Simulation summary

Compound	Symmetry	System	Method	Result	experimental value
NaSbO3	No. 63	-1% uniaxial deformation along [010]	LAK	calculated direct gap Eg,dir 1.973 eV	unstrained NaSbO3 (ilmenite, R-3): band gap 3.6 eV
Cs2Zn2AsP	No. 187	-	r2SCAN0	calculated direct gap Eg,dir 1.988 eV; median ħω of optical transitions 5.361 eV	-
C6H4Br2O2S	No. 7	under biaxial strain of +2% in the (001) plane	r2SCAN+D3(BJ)-ATM	calculated direct gap Eg,dir 3.385 eV	-
Sr2Ta2O7	No. 36	-	hybrid DFT (HSE06)	calculated direct gap Eg,dir 4.400 eV	Sr2Ta2O7 (Cmcm): band gap 4.55 eV (powder)